NaTi2O4 (Fd-3m) by AM05 => density of states within about 0.4 eV of the Fermi level 0.353 states/eV per atom
CsYMnCl6 (P312, #149) by BEEF-vdW => net moment 0.56 μB/atom
CrNbZn4 (F-43m, #216) by SCAN => net moment 0.17 μB/atom
IrCu2Al3 (P-3m1, #164) by MACE-MPA-0 (machine-learned potential) => shear modulus (Hill average) 46.88 GPa, Young's modulus (Hill average) 128.7 GPa, elastic constant C11 255.9 GPa, elastic constant C12 130.4 GPa, elastic constant C13 105.3 GPa, elastic constant C33 322.1 GPa
MgRhCo2C (P4/mmm) by GGA-PBEsol => bulk modulus 218 GPa
Hf4NiPd7Pb4 (P-43m) by DFT-LDA => density of states within about 0.4 eV of the Fermi level 0.468 states/eV per atom
Rb2SnSb2 (Ibam) by r²SCAN => volume 43.9 Å³/atom
Ba5Ga6 (P-6m2, #187) by rev-vdW-DF2 => density of states within about 0.4 eV of the Fermi level 0.602 states/eV per atom
Ba3SrFe2Se9 (P3m1, #156), at 1.5 GPa by GGA-PBEsol (remark: not the ground state) => density of states within about 0.4 eV of the Fermi level 0.699 states/eV per atom, largest spin moment on one atom 2.667 μB
In3Ga5Se5S3 (P3m1, #156), +1.5% biaxial strain in (0001), no Poisson relaxation by HSE06+D3(BJ) => computed smallest direct gap 1.403 eV
double perovskite Cs2NaInBr6 by GGA-PBEsol (remark: doubtful) => hole mass (harmonic mean over directions) 1.194 m_e
Ta2Ge (I4/mmm, #139), in the Ta2Sn lattice by GGA-PBEsol => density of states within about 0.2 eV of the Fermi level 0.487 states/eV per atom, mean Fermi velocity 5.078 10⁵ m/s, shear modulus (Hill average) 66.89 GPa, Young's modulus (Hill average) 168.9 GPa, elastic constant C11 204.1 GPa, elastic constant C12 81.42 GPa
CoRh4 (I4/m) by SevenNet-0 (machine-learned potential) (remark: without LO-TO splitting) => top optical phonon 211 cm-1
Mo3VSe4Te4 (Pm, #6) by r2SCAN+rVV10 => density of states within about 0.4 eV of the Fermi level 0.354 states/eV per atom
Hf4Pd2AgAu5 (I4mm), I4mm order with 50% unlike pairs by MACE-MPA-0 (machine-learned potential) => volume 18.2 Å³/atom
SrCd3Ga2 (P6/mmm, #191), in the SrAg3Ga2 lattice by DFT-LDA => computed band gap 0.00 eV
Cs5CuO2Te (P4/mmm, #123) by GGA-PBEsol => energy of formation -1.08 eV/atom
MgSc2Zr (P4/mmm, #123) by SevenNet-l3i5 (machine-learned potential) (remark: doubtful: it relaxed to a cell whose proportions differ from the given one's by over 8%) => elastic constant C44 21.81 GPa, Poisson's ratio (Hill average) 0.333, longitudinal speed of sound in a polycrystal 4.388 km/s, transverse speed of sound in a polycrystal 2.197 km/s, elastic Debye temperature 251.6 K
Hf6HgBi2 (P-62m, #189) by HSE => computed band gap 0.00 eV
C28H16N2 (C2/c, #15) by r2SCAN+D3(BJ)-ATM => computed band gap 1.63 eV
In2B2As3Sb (Fmm2, #42) by RPA@r2SCAN => energy of formation 0.17 eV/atom
Nb2Co4Al3 (P-3m1, #164) by SevenNet-l3i5 (machine-learned potential) => volume 13.5 Å³/atom
PtPd2Au (P4/mmm, #123), (001) biaxial strain, ε = +3% by EAM (force field) => energy relative to the unstrained cell 12.26 meV/atom, mean in-plane stress, positive in tension 3.911 GPa
HfZr2NbTe8 (P2/m, #10) by r2SCAN+D3(BJ) => bulk modulus 28 GPa